Computed values

- third saddle point on the path by which the HF2⁻ anion cleaves the Si–N bond of the silicon nitride model compound Si(NHSiH3)2(OH)-NHSiH3 in water, 3 further explicit waters, etchant at 1 mol/L, associative path; at this point: Si-N breaks: B3LYP-D4/C-PCM distance between the central Si and the leaving N 2.543 Å, unsigned wavenumber of the imaginary mode 110 cm⁻¹
- 2nd Si-N scission intermediate (Si nitride model cluster: Si(NH2)3-NH2, etchant: H3PO4, solvent: water), 3 further explicit waters, etchant at 1 mol/L, associative path; at this point: adduct: B3LYP-D4/C-PCM distance between the central Si and the leaving N 1.952 Å, interatomic distance between Si and O in the new bond 1.679 Å, angle between the newly formed bond and the leaving-group bond 90 degrees
- second intermediate in the aqueous cleavage of the Si-N bond of Si(SiH3)(NH2)2-NHSiH3 (a cluster model of silicon-rich nitride) by acid hydrolysis with H3O⁺, 3 further explicit waters, etchant at 1 mol/L, associative path; at this point: adduct: B3LYP-D4/C-PCM distance between the central Si and the leaving N 1.780 Å, interatomic distance between Si and O in the new bond 1.759 Å, angle between the newly formed bond and the leaving-group bond 89 degrees
- second transition state in the aqueous cleavage of the Si-N bond of Si(NH2)(OH)2-NHSiH3 (a cluster model of silicon nitride) by HF with H3O⁺, 3 further explicit waters, etchant at 1 mol/L, its parts already together, associative path; at this point: H transfer: B3LYP-D4/C-PCM distance between the central Si and the leaving N 1.791 Å, unsigned wavenumber of the imaginary mode 964 cm⁻¹
- the third transition state in the aqueous cleavage of the Si-N bond of Si(NH2)3-N(SiH3)2 (a cluster model of silicon nitride) by HF with H3O⁺, 3 further explicit waters, etchant at 1 mol/L, its parts already together, associative path; at this point: H transfer: B3LYP-D4/C-PCM distance between the central Si and the leaving N 1.742 Å, unsigned wavenumber of the imaginary mode 289 cm⁻¹
- seventh transition state in the aqueous cleavage of the Si-N bond of Si(NH2)F2-NH2 (a cluster model of silicon nitride) by water (helped by H3PO4), 3 further explicit waters, etchant at 1 mol/L, associative path; at this point: Si-N breaks: B3LYP-D4/C-PCM distance between the central Si and the leaving N 2.964 Å, unsigned wavenumber of the imaginary mode 121 cm⁻¹
- fourth transition state in the aqueous cleavage of the Si-N bond of Si(NHSiH3)F2-NHSiH3 (a cluster model of silicon nitride) by HF with H3O⁺, 3 further explicit waters, etchant at 1 mol/L, its parts already together, associative path; at this point: Si-O forms: B3LYP-D4/C-PCM distance between the central Si and the leaving N 1.882 Å, unsigned wavenumber of the imaginary mode 72 cm⁻¹, interatomic distance r(Si-O) for the developing bond 3.037 Å, ∠(incoming group···central atom–leaving group) 103 degrees
- fourth intermediate in the aqueous cleavage of the Si-N bond of Si(NH2)2(OH)-NHSiH3 (a cluster model of silicon nitride) by acetic acid, 3 further explicit waters, etchant at 1 mol/L, associative path; at this point: adduct: B3LYP-D4/C-PCM distance between the central Si and the leaving N 1.773 Å
- fifth transition state in the aqueous cleavage of the Si-N bond of SiF3-N(SiH3)2 (a cluster model of silicon nitride) by HCl, 3 further explicit waters, etchant at 1 mol/L, its parts already together, associative path; at this point: Si-N breaks: B3LYP-D4/C-PCM distance between the central Si and the leaving N 2.692 Å, unsigned wavenumber of the imaginary mode 80 cm⁻¹
- the first intermediate in the aqueous cleavage of the Si-N bond of Si(NH2)2F-NHSiH3 (a cluster model of silicon nitride) by water, 1 further explicit water, in pure water, associative path; at this point: adduct: B3LYP-D4/C-PCM distance between the central Si and the leaving N 1.735 Å, interatomic distance between Si and O in the new bond 1.682 Å, angle between the newly formed bond and the leaving-group bond 119 degrees
- second intermediate formed during Si–N scission of the Si3N4 model cluster SiF3-N(SiH3)2 by HF2⁻ in water, 3 further explicit waters, etchant at 1 mol/L, associative path; at this point: adduct: B3LYP-D4/C-PCM distance between the central Si and the leaving N 1.828 Å
- transition state of the gas-phase reaction Si(CH3)3(N(CH3)2) + SiH3OH → Si(CH3)3(OSiH3) + HN(CH3)2, singlet path; second reactant: a molecular model of a lone silanol, in its smallest model; surface modeled: silica: ωB97X-D3(BJ) breaking Si–N bond length 1.89 Å, MBO of the breaking Si–N bond 0.76, breaking H–O bond length 1.52 Å, MBO of the breaking H–O bond 0.19, Si···O separation in the nascent bond 2.35 Å, forming-bond Si-O Mayer BO 0.31
- first TS of Si-N bond scission by the H2PO4⁻ ion in aqueous solution (Si(NH2)3-N(SiH3)2 cluster model of silicon nitride), 3 further explicit waters, etchant at 1 mol/L, associative path; at this point: Si-O forms: B3LYP-D4/C-PCM distance between the central Si and the leaving N 1.734 Å, unsigned wavenumber of the imaginary mode 92 cm⁻¹, interatomic distance r(Si-O) for the developing bond 2.251 Å, ∠(incoming group···central atom–leaving group) 80 degrees
- first intermediate in the aqueous cleavage of the Si-N bond of Si(NH2)F2-N(SiH3)2 (a cluster model of silicon nitride) by acid hydrolysis with H3O⁺, 3 further explicit waters, etchant at 1 mol/L, associative path; at this point: adduct: B3LYP-D4/C-PCM distance between the central Si and the leaving N 1.721 Å, interatomic distance between Si and O in the new bond 1.707 Å, angle between the newly formed bond and the leaving-group bond 124 degrees
- the second transition state in the aqueous cleavage of the Si-N bond of Si(OSiH3)3-NHSiH3 (a cluster model of silicon oxynitride) by HF2⁻, 3 further explicit waters, etchant at 1 mol/L, associative path; at this point: H transfer: B3LYP-D4/C-PCM distance between the central Si and the leaving N 1.809 Å, unsigned wavenumber of the imaginary mode 428 cm⁻¹
- fourth transition state in the aqueous cleavage of the Si-N bond of Si(NH2)2-NH in the ring Si(NH2)2NH(SiH2NH)2 (a cluster model of silicon nitride) by HF2⁻, 3 further explicit waters, etchant at 1 mol/L, associative path; at this point: Si-N breaks: B3LYP-D4/C-PCM distance between the central Si and the leaving N 2.469 Å, unsigned wavenumber of the imaginary mode 161 cm⁻¹